DFT results

[r2SCAN+rVV10] monoclinic Ag2HgGeTe3S (Cm): crystal density = 6.48 g/cc, energy relative to competing phases = 37 meV atom⁻¹, atomisation energy per atom = 2.84 eV per atom
[DFT (r2SCAN)] cubic La3Ga5O12 (Ia-3d): crystal density = 6.26 g/cc, energy relative to competing phases = -1 meV atom⁻¹, atomisation energy per atom = 5.75 eV per atom
[DFT (r2SCAN)] rhombohedral Sr3Ca3Pb2O8 (R3m): crystal density = 5.96 g/cc, energy relative to competing phases = 70 meV atom⁻¹, atomisation energy per atom = 5.05 eV per atom
[r2SCAN+U] orthorhombic BaCu2O4 (Pnma): crystal density = 4.97 g/cc
[DFT (r2SCAN)] Ca2Ni2Cd (Immm): crystal density = 5.03 g/cc, energy relative to competing phases = 59 meV atom⁻¹, atomisation energy per atom = 3.07 eV per atom, N(EF) = 0.54 per eV per atom
[DFT (r2SCAN)] rhombohedral WB6O12 (R-3): crystal density = 3.62 g/cc, energy relative to competing phases = 51 meV atom⁻¹, atomisation energy per atom = 6.61 eV per atom
[hybrid DFT (HSE06)] orthorhombic InP8N14 (Imm2): crystal density = 3.14 g/cc, energy relative to competing phases = -1 meV atom⁻¹
[DFT (r2SCAN)] Tl2Ti2O7 (C2/m): crystal density = 6.37 g/cc, energy relative to competing phases = 61 meV atom⁻¹, atomisation energy per atom = 5.16 eV per atom
[rev-vdW-DF2] orthorhombic NBrO3 (P212121): crystal density = 2.93 g/cc, energy relative to competing phases = 22 meV atom⁻¹
[DFT (r2SCAN)] rhombohedral Li5Pd4Pt (R-3m): crystal density = 7.96 g/cc, energy relative to competing phases = 4 meV atom⁻¹, atomisation energy per atom = 3.45 eV per atom, N(EF) = 0.28 per eV per atom
[DFT (r2SCAN)] Li4B3C9 (Amm2): crystal density = 2.19 g/cc, atomisation energy per atom = 6.07 eV per atom, N(EF) = 0.113 per eV per atom
[r2SCAN+rVV10] ReO2 (Pbcn): crystal density = 11.70 g/cc, energy relative to competing phases = -112 meV atom⁻¹, atomisation energy per atom = 6.26 eV per atom; vs experiment: density 11.4 g/cm³ (orthorhombic, 298 K)
[DFT (r2SCAN)] rhombohedral BeZrO3 (R-3c): crystal density = 4.62 g/cc, energy relative to competing phases = 145 meV atom⁻¹, atomisation energy per atom = 6.89 eV per atom
[r2SCAN+rVV10] orthorhombic In4TeSe2 (Pnnm): crystal density = 6.02 g/cc, energy relative to competing phases = 16 meV atom⁻¹, atomisation energy per atom = 3.13 eV per atom
[hybrid DFT (HSE06)] rhombohedral Ra4ZrTi2SnO12 (R3m): crystal density = 8.31 g/cc, energy relative to competing phases = 27 meV atom⁻¹
[DFT (r2SCAN)] hexagonal Li2PtAl3O6 (P63/mmc): crystal density = 6.08 g/cc, energy relative to competing phases = 10 meV atom⁻¹, atomisation energy per atom = 5.77 eV per atom, N(EF) = 0.04 per eV per atom
[r2SCAN+rVV10] BaLa2WO7 (P21/c): crystal density = 7.41 g/cc, energy relative to competing phases = -34 meV atom⁻¹, atomisation energy per atom = 6.89 eV per atom
[DFT (r2SCAN)] MgZn3O4 (Pmc21): crystal density = 5.00 g/cc, atomisation energy per atom = 4.13 eV per atom
[vdW-DF-cx] tetragonal Ca8GeSb (P4mm): crystal density = 2.43 g/cc, energy relative to competing phases = 78 meV atom⁻¹, N(EF) = 0.78 per eV per atom
[HSE06+D3] PdS2 (P-3m1): crystal density = 5.83 g/cc; vs experiment: PdS2 (Pbca): density 4.75 g/cm³
[DFT (r2SCAN)] orthorhombic CuFe2S3 (Cmc21): crystal density = 4.09 g/cc, energy relative to competing phases = 46 meV atom⁻¹, atomisation energy per atom = 4.19 eV per atom; vs experiment: CuFe2S3 (cubanite, Pnma): density 4.11 g/cm³
[DFT-PBEsol] BaRu2Ge2 (I4/mmm): crystal density = 7.93 g/cc, energy relative to competing phases = 10 meV atom⁻¹, N(EF) = 0.39 per eV per atom
[r2SCAN+rVV10] triclinic Ti(NH3)2(CH4)F4·H2O (P1): crystal density = 1.69 g/cc, energy relative to competing phases = 54 meV atom⁻¹, atomisation energy per atom = 3.96 eV per atom
[optB86b-vdW] rhombohedral Ra2N (R-3m): crystal density = 6.96 g/cc, energy relative to competing phases = -41 meV atom⁻¹, N(EF) = 0.72 per eV per atom
[r2SCAN+U] triclinic MgNiP2O7 (P1): crystal density = 3.63 g/cc, energy relative to competing phases = 21 meV atom⁻¹
[DFT (r2SCAN)] tetragonal Cs5Ga2 (P4/mmm): crystal density = 2.48 g/cc, energy relative to competing phases = 35 meV atom⁻¹, atomisation energy per atom = 1.37 eV per atom, N(EF) = 0.47 per eV per atom
[DFT (r2SCAN)] rhombohedral MgPtH2 (R-3m): crystal density = 8.48 g/cc, atomisation energy per atom = 3.42 eV per atom, N(EF) = 0.101 per eV per atom
[DFT (r2SCAN)] tetragonal VS2 (I-4m2): crystal density = 3.49 g/cc, energy relative to competing phases = 63 meV atom⁻¹, atomisation energy per atom = 4.51 eV per atom
[DFT (r2SCAN)] tetragonal Ba5Nb2O9 (I4/mmm): crystal density = 6.27 g/cc, energy relative to competing phases = 11 meV atom⁻¹, N(EF) = 0.25 per eV per atom
[DFT (r2SCAN)] TaMo2Si6 (I4/mmm): crystal density = 7.28 g/cc, energy relative to competing phases = 33 meV atom⁻¹, atomisation energy per atom = 5.68 eV per atom, N(EF) = 0.18 per eV per atom
[DFT (r2SCAN)] orthorhombic SnTaS3 (Pnma): crystal density = 5.83 g/cc, energy relative to competing phases = 63 meV atom⁻¹, atomisation energy per atom = 4.87 eV per atom, N(EF) = 0.38 per eV per atom
[r2SCAN+rVV10] cubic RuSi (F-43m): crystal density = 5.87 g/cc, energy relative to competing phases = 987 meV atom⁻¹, atomisation energy per atom = 5.44 eV per atom; vs experiment: RuSi (FeSi type, P213): density 8.25 g/cm³